vdW-DF-cx predicts that Ti2WRh [P4/mmm, No. 123] has a density of states within about 0.2 eV of the Fermi energy of 0.658 states/eV per atom and a mean carrier speed at the Fermi energy of 3.744 10⁵ m/s.